First-principles data

PET-MAD-S 1.6 (machine-learned potential) gives ordered SrHf0.5Ti0.5O3 in I4/m, tetragonal an atomic volume of 12.8 Å^3/atom.
SevenNet-0 (machine-learned potential) gives scandium indium aluminum oxide (ScIn2AlO6) in R3, rhombohedral an E_f of -2.40 eV per atom.
DFT-PBE predicts that intermetallic Au2CuInBi in P3m1, trigonal has an atomic volume of 21.8 Å^3/atom.
DFT-PBEsol gives PbSnS2 in R-3m an E_f of -0.50 eV per atom.
BLYP gives tantalum phosphide (TaP) in P-6m2, hexagonal an atomic volume of 16.7 Å^3/atom.
DFT-r2SCAN gives indium gallium aluminum antimonide (InGa4AlSb6) in Cm, monoclinic an E_f of -0.22 eV per atom.
DFT-PBE predicts that MgZnGeO4 in I2_12_12_1, orthorhombic has a CBM effective mass of 0.31 m0.
r2SCAN+rVV10 gives HfSiS in P4/nmm, tetragonal (remark: without LO-TO splitting) a highest optical phonon frequency at Γ of 367 cm^-1.
HSE06@PBE predicts that ordered Sn0.5Ge1.5SiN4 in Pm, monoclinic (+2.4% axial strain in the [100] direction) has a theoretical bandgap energy of 3.47 eV.
DFT-PBE predicts that Ga3AlO6 in R3 has a direction-averaged hole mass mh (harmonic mean) of 1.543 m0, a shear modulus (VRH average) of 97.92 GPa, a Young's modulus (Voigt–Reuss–Hill average) of 253.7 GPa, a C11 of 374.1 GPa and a C12 of 159.8 GPa.
LAK predicts that scandium yttrium gallium nitride (Sc2YGa2N5) in R3m, rhombohedral has a CBM effective mass of 0.47 m0.
rVV10 predicts that GeS2 in Ibam, orthorhombic (-2.4% equibiaxial strain in (001)) has a theoretical bandgap energy of 1.32 eV. As measured, unstrained GeS2 (phase not stated) has a band gap of 3.4 eV.